Formula & Space group & Functional & Result \\
\hline
orthorhombic C$_{3}$Cr$_{7}$ & - & r²SCAN & average volume of chromium atoms by Bader partitioning 9.4 Å^3; average volume of carbon atoms by Bader partitioning 9.4 Å^3 \\
arupite (Ni$_{3}$(PO$_{4}$)$_{2}$·8H$_{2}$O) & - & r2SCAN+U+rVV10 & average volume of nickel atoms by Bader partitioning 8.8 Å^3; average volume of hydrogen atoms by Bader partitioning 1.6 Å^3; average volume of phosphorus atoms by Bader partitioning 2.8 Å^3; average volume of oxygen atoms by Bader partitioning 14.1 Å^3 \\
W2CrIr9 & P4/mmm & r²SCAN & average volume of tungsten atoms by Bader partitioning 11.8 Å^3; average volume of chromium atoms by Bader partitioning 9.2 Å^3; average volume of iridium atoms by Bader partitioning 15.5 Å^3 \\
C6H11NO & C2/c & r2SCAN+rVV10 & average volume of carbon atoms by Bader partitioning 7.8 Å^3; average volume of hydrogen atoms by Bader partitioning 6.4 Å^3; average volume of oxygen atoms by Bader partitioning 17.2 Å^3; average volume of nitrogen atoms by Bader partitioning 13.6 Å^3 \\
Dy5Ir4Si10 & P4/mbm & r²SCAN & average volume of dysprosium atoms by Bader partitioning 15.6 Å^3; average volume of iridium atoms by Bader partitioning 23.6 Å^3; average volume of silicon atoms by Bader partitioning 16.5 Å^3 \\
LiAl2(OH)6Cl & P63/mcm & r2SCAN+rVV10 & average volume of lithium atoms by Bader partitioning 2.9 Å^3; average volume of aluminum atoms by Bader partitioning 3.1 Å^3; average volume of oxygen atoms by Bader partitioning 14.9 Å^3; average volume of hydrogen atoms by Bader partitioning 2.5 Å^3; average volume of chlorine atoms by Bader partitioning 36.2 Å^3 \\
Cd5TeS4 & P3m1 & r2SCAN+rVV10 & average volume of cadmium atoms by Bader partitioning 21.3 Å^3; average volume of tellurium atoms by Bader partitioning 39.8 Å^3; average volume of sulfur atoms by Bader partitioning 30.4 Å^3 \\
ScNi$_{2}$Ga intermetallic & P6$_{3}$/mmc & r²SCAN & average volume of scandium atoms by Bader partitioning 10.6 Å^3; average volume of nickel atoms by Bader partitioning 15.5 Å^3; average volume of gallium atoms by Bader partitioning 15.5 Å^3 \\